Simulation summary

At the AM05 level, hexagonal Ni6Ge2Si [P-62m] (remark: doubtful: it includes the strain energy of another functional's geometry) shows a heat of formation of -0.48 eV/atom.
According to optB86b-vdW, rhombohedral Sr4Se3 [R-3m] (remark: doubtful: it includes the strain energy of another functional's geometry) has a heat of formation of -1.79 eV/atom.
At the HSE06 level, monoclinic Hg2Sn2TeSSe2 [Cm] (remark: doubtful: it includes the strain energy of another functional's geometry) shows a heat of formation of -0.18 eV/atom.
At the r²SCAN+D3(BJ) level, rhombohedral Hf3TaSe8 [R-3m] shows a heat of formation of -1.37 eV/atom.
According to PET-OMat-S (machine-learned potential), orthorhombic Hf2ZrVN4 [Pmmm] has a heat of formation of -1.59 eV/atom.
At the PBEsol level, cubic Sc2RuPt [Fm-3m] shows a heat of formation of -0.94 eV/atom.
At the LAK level, YSc4Ir5 [P4/mmm] (remark: doubtful: it includes the strain energy of another functional's geometry) shows a heat of formation of -1.12 eV/atom.
At the HSE06 level, rhombohedral Ir3In4 [R-3m] shows a heat of formation of -0.26 eV/atom.
According to MACE-MPA-0 (machine-learned potential), trigonal ZrNb3C2P2 [P3m1] has a heat of formation of -0.88 eV/atom.
At the HSE06 level, trigonal V5Mo4 [P-3m1] shows a heat of formation of -0.13 eV/atom.
At the HSE06 level, cubic Pd3Sn [Fm-3m] shows a heat of formation of -0.65 eV/atom.
According to LDA, hexagonal CrV3C2N2 [P-6m2] (remark: doubtful: it includes the strain energy of another functional's geometry) has a heat of formation of -0.72 eV/atom.